compound & symmetry & case & theory & remark & result \\
\hline
zinc-blende GaP & F-43m & N on P's site next to interstitial H, charge -1, C2v symmetry, local vibrational mode: the 4th highest of 6 & DFT-r2SCAN & the cell may be too small & harmonic wavenumber shift Δν for ¹⁵N-for-¹⁴N substitution at the defect's nitrogen atom -16.5 1/cm \\
bilayer of GaSe-type Ga2SeTe (Se-Ga-Ga-Te from the bottom) on SnSe2 in AbC AccA stacking & - & bottom-up stacking notation, uppercase anions, strained into a commensurate 1×1 cell & optB86b-vdW & not checked against measurements; rough, as the gap is nearly or fully closed; sensitive to the choice of valence shells & van der Waals gap (distance between facing atomic planes) 3.090 Å \\
Ti2AlN & P63/mmc & Hf migration by the vacancy mechanism, on Al's site, paired with a vacancy of Al & PBEsol on r2SCAN geometries & the same calculation in r2SCAN missed its lab check; an upper bound & diffusion activation energy at constant vacancy concentration 0.78 eV \\
amorphous In-Zn oxide (In:Zn = 2:1) & - & O atom (bonded to 2 In and 2 Zn; 3.35 Å from the defect) at an O vacancy (charge +2; the missing O was bonded to 3 In and 1 Zn; nearest metals In at 2.0 Å, Zn at 2.4 Å, In at 2.5 Å, In at 2.6 Å and Zn at 3.2 Å) & DFT-r2SCAN & not checked against measurements; a learned potential made the glass; without the cell's charged background, about 0.2 eV higher per unit of positive charge; with the core hole its sign may differ & ΔE$_B$(O 1s, initial state) with respect to the pristine-film O average 0.78 eV; O 1s binding energy shift in the initial-state approximation, relative to the same atom without the defect 0.23 eV \\
amorphous mixed oxide of indium, gallium and zinc in the atomic proportions 1:3:6 & - & Zn atom (bonded to 4 O; 3.48 Å from the defect) at interstitial H (charge -1; as H on metal; nearest metals Zn at 1.6 Å, Zn at 1.7 Å, Zn at 2.9 Å, Zn at 3.1 Å and Zn at 3.2 Å) & LAK on r2SCAN geometries & such values missed their lab check; a learned potential made the glass; usually not the lowest form at this charge; includes a lasting rearrangement of the glass & electric quadrupole interaction constant C_Q(⁶⁷Zn) 12.2 MHz \\
tantalum(III) nitride & No. 189 & vacancy-mediated migration of Pd, Ta-site substitutional–vacancy pair, vacancy also on the Ta site & PBEsol on r2SCAN geometries & not checked against measurements; activation energies built on it missed their lab check & migration energy along [001] 3.97 eV; E$_m$ (3D), upper bound 5.28 eV; energy of the highest solute–vacancy exchange transition state above the lowest-energy solute–vacancy pair 3.97 eV \\
β-gallium sesquioxide & No. 12 & point defect Ta$_{\mathrm{Ga}}$, at the Ga site with 6 O neighbors (average distance 2.00 Å), spin moment 0 μB in the +2 charge state and 1 μB in the +1 charge state & DFT-HSE06 & - & E(+2/+1) - E$_{VBM}$ 3.86 eV; E$_{CBM}$ - E(+2/+1) 0.35 eV \\
initially bare Al(100), after adsorbing 0.8 Br per nm² & - & 1.27 nm² cell & r2SCAN+rVV10 & from a provisional projection & Br-Al ICOHP (avg.), added Br attached to 2 Al -3.36 eV; ICOBI_avg (Br–Al) for added Br with 2 Br–Al bonds 0.48 \\
amorphous In-Ga oxide (In:Ga = 1:5) & - & O atom (bonded to 1 In and 2 Ga; 3.75 Å from the defect) at an O vacancy (charge +2; the missing O was bonded to 3 Ga; nearest metals Ga at 2.2 Å, Ga at 2.3 Å, Ga at 2.3 Å, Ga at 3.4 Å and In at 3.4 Å) & LAK on r2SCAN geometries & such values missed their lab check; a learned potential made the glass & ¹⁷O C_Q 5.62 MHz \\
monoclinic hafnium(IV) oxide & No. 14 & Si$_{\mathrm{Hf}}$-N$_{\mathrm{i}}$ complex, charge +2, spin 1/2, about C1 symmetry, nucleus: Si with 4 O at 1.64 to 1.85 Å and 1 N at 1.78 Å, part of the defect, 1.78 Å from the atom with the most spin & PBEsol on HSE06 geometries & - & Voronoi atomic spin population ρ 0.009 electrons \\
hafnium zirconate & No. 65 & point defect Li$_{\mathrm{i}}$ & DD-RSH-CAM & this charge state isn't settled & nearest-neighbour Li–O distance, charge state -1 1.83 Å \\
iridium(111) carrying a quarter monolayer of oxygen in fcc hollows, (2×2) & - & band of the antisymmetric deformation of CH3 bonded to Pt (6 modes per cell) at the reacting site after the step Pt(MeCp)Me3 → C9H15Pt* + H* (Pt(MeCp)Me3 dissociates at a C-H bond of the ring's methyl), 1.0 nm² per periodic cell & r2SCAN+rVV10 & such values missed their lab check in r2SCAN+rVV10; the product may have lower forms & intensity-weighted mean harmonic frequency 1453 1/cm; ω$_{harm}$ (D in place of H) 1056 1/cm \\
hafnium(III) nitride & No. 225 & vacancy-mediated migration of Ge, N-site substitutional–vacancy pair, vacancy also on the N site & PBEsol on r2SCAN geometries & not checked against measurements; activation energies built on it missed their lab check & migration barrier in all three dimensions 3.69 eV; energy of the highest solute–vacancy exchange transition state above the lowest-energy solute–vacancy pair 3.69 eV \\
Ni at the coincidence interface of Ir(111) with Al-terminated α-Al2O3(0001) & - & substituting on the most open Ir site, one solute atom per 0.77 nm², matched at 3:1 surface cells, rotated by 30°, Al2O3 strained by -1.1% and -1.1% & DFT-r2SCAN & not checked against measurements; an idealized interface, with no sites tried inside the Al2O3; the cell's two interfaces act on each other across the thin layer & segregation energy from substitutional solution in bulk iridium (negative when the solute is bound) -0.28 eV \\
bixbyite In2O3 & Ia-3 & Be on In's site, charge +1, spin 1, on the In site with 6 O at a mean 2.19 Å, about C1 symmetry, nucleus: O with 4 In at 2.16 to 2.29 Å, 2.62 Å from the atom with the most spin & DFT-HSE06 & a lower, rearranged state exists & ¹⁷O A-tensor eigenvalue of smallest magnitude 0.40 MHz; principal component of A(¹⁷O) with the second-largest magnitude 0.59 MHz; ¹⁷O HFC principal value A$_{ii}$ (greatest in magnitude) -25.1 MHz; core-polarization contribution to the ¹⁷O isotropic hyperfine coupling constant 7.32 MHz \\
aluminum diffusing along a symmetric Σ3 (111)[1$\bar{1}$0] tilt boundary in FCC rhodium & - & - & RPBE & the same calculation in r2SCAN missed its lab check & ΔE$_{seg}$ (reference: most stable solute site in bulk Rh, negative = segregation favored) -0.07 eV \\
reactant complex of the gas-phase oxidative addition RhCp(CO) + PH3 → RhH(PH2)Cp(CO) & - & 2S+1 = 1 & r2SCAN-D4//ωB97X-D3(BJ) & not checked against measurements & enthalpy relative to the separated reactants at 298 K -209.9 kJ mol⁻¹ \\
bare (111) face of Cu$_2$O & - & C atom (bonded to 2 H, C and S) of intact adsorbed EtSH, adsorption density 0.81 nm⁻² & r2SCAN ΔSCF on r2SCAN+rVV10 geometries & not checked against measurements; another termination may be more stable; the surface is metastable, as it has a lower form; less sure, as electrons probably drifted into a level that the hole pulls down & core-level C 1s binding-energy shift relative to C bonded to 2 H, C and S in gaseous EtSH -0.67 eV; final-state (screening) part of the C 1s shift (relative to C bonded to 2 H, C and S in gaseous EtSH) -1.96 eV \\
α-cristobalite SiO$_2$(101) with a single-silanol density of 4.9 nm⁻² & - & band of the free O-H stretch of weakly hydrogen-bonded OH2 bonded to Y (one mode per cell) at the reacting site after the step Y-O-H* + HfCl4 → Y-O-HfCl3* + HCl (earlier: YCp3 binds at O-H and loses Cp as CpH, then H2O replaces the grafted group's Cp with OH, releasing CpH (twice)), 1.6 nm² per periodic cell & rev-vdW-DF2 & such values missed their lab check in r2SCAN+rVV10; one OH had gained or lost an atom beforehand, which the equation doesn't show; the product may have lower forms & ν̃_harm 3653 1/cm \\
CO on GaN(10$\bar{1}$0) with each top-layer Ga capped by one F and each top-layer N by one H & - & molecular adsorbate, areal density 1.01 nm⁻² & RPBE-D3//r2SCAN+rVV10 & not checked against measurements & energy of adsorption, negative when adsorption is favorable -0.26 eV \\
gas-phase dissociative ionization e⁻ + TeMe(NiPr2) → Te(NiPr2) + CH3⁺ + 2 e⁻ & - & - & ωB97M-V//ωB97X-D3(BJ) & not checked against measurements & reaction threshold energy from thermochemistry at 0 K 11.79 eV \\
amorphous gallium-zinc oxide (5:1 Ga:Zn) & - & O atom (bonded to 3 Ga; 3.25 Å from the defect) at interstitial H (charge -1; as a hydroxyl; nearest metals Ga at 2.5 Å, Ga at 2.8 Å, Ga at 2.8 Å, Ga at 2.8 Å and Zn at 3.2 Å) & DFT-r2SCAN & such values missed their lab check; a learned potential made the glass; metals trap two of the electrons & ¹⁷O C_Q 6.03 MHz; quadrupolar asymmetry parameter η$_Q$ 0.33 \\
magnesium monoxide & No. 225 & Na$_{\mathrm{Mg}}$-H$_{\mathrm{i}}$ complex, charge 0, atom: Na with 1 H at 1.79 Å and 6 O at 2.09 to 2.35 Å, part of the defect & HSE06 ΔSCF on r2SCAN geometries & such values missed their lab check, which had only other elements & Na 1s XPS chemical shift vs. Na on the Mg site (q = -1) 0.90 eV \\
ZrS$_2$-supported PtSSe layer (Se-Pt-S bottom to top) in AbC AbC registry & - & bottom-up stacking notation, uppercase anions, strained into a commensurate 1×1 cell & HSE06-D3(BJ) on r2SCAN+rVV10 geometries & not checked against measurements & electrostatic potential of the top vacuum region relative to the bottom one -777.0 mV \\
aluminium nitride & No. 186 & substitutional V on the Al site at a pure-screw threading dislocation (b = c), Burgers vector b = [0001], ξ ∥ [0001], most stable core structure found, defect spacing of 10.0 Å along the dislocation line & dielectric-dependent r2SCAN hybrid on r2SCAN geometries & the same calculation in r2SCAN missed its lab check in Si & E$_b$ to the dislocation (q = 0, E$_b$ > 0 attractive) 1.42 eV \\
BP (F-43m) with Sn on 1.56% of the B sites (6.7×10²⁰ cm⁻³) & - & periodic array of neutral dopants, at the undoped r2SCAN lattice, no spin-orbit coupling & LAK on r2SCAN geometries & not checked against measurements & Fermi level referenced to the CBM in the charged, jellium-compensated undoped cell with as many conduction electrons 0.188 eV \\
Co(CO)$_3$(NO)* → Co(CO)$_2$(NO)* + CO* step on Si-terminated CoSi$_2$(111) already holding 3.6 CO* per nm² & - & slab cell with a surface area of 1.12 nm² & r2SCAN+rVV10//rev-vdW-DF2 & the same calculation in rev-vdW-DF2 missed its lab check on clean surfaces' barriers & forward activation barrier from the adsorbed reactant 0.63 eV \\
amorphous Hf$_2$Si$_2$O$_5$N$_2$ with one added Co atom & - & E$_F$ at midgap & DD-PBE0 on r2SCAN geometries & not checked against measurements; a learned potential made the glass & energetically favored charge state 2 e \\
reactant complex of the gas-phase abstraction Ru(Me-amd)2(CO)2 + OH → Ru(CH3NC(CH3)NCH2)(Me-amd)(CO)2 + H2O & - & doublet; Me-amd: N,N'-dimethylacetamidinate & r2SCAN-D4//ωB97X-D3(BJ) & not checked against measurements & enthalpy relative to the separated reactants at 298 K -52.1 kJ mol⁻¹ \\
RuTi & Pm-3m & Fe migration by the vacancy mechanism, on Ru's site, paired with a vacancy of Ru & PBEsol on r2SCAN geometries & not checked against measurements & solute–vacancy binding enthalpy at 0 K (positive when the pair is bound) 0.07 eV \\
C_O with added H near the a-HfO$_2$/a-InGaZn$_4$O$_7$ interface & - & 0.2 Å deep in a-HfO$_2$, measured from interface 1 & HISS & one site in one model; its depth differs with its charge; not checked against measurements & binding energy E$_b$ referenced to an isolated H atom, positive for a bound state, with the defect charge unchanged at -1 3.80 eV \\
(110) facet of ZnF$_2$ & - & reaction Zn(acnac)* + F* + Hacnac(g) → Zn(acnac)2* + HF(g) (acnac = 4-iminopent-2-en-2-olate) at a top Zn atom (originally bonded to 5 F), 1.65 nm² slab cell & rev-vdW-DF2//r2SCAN+rVV10 & not checked against measurements; a state may be metastable & energy of reaction for ligand uptake 0.60 eV \\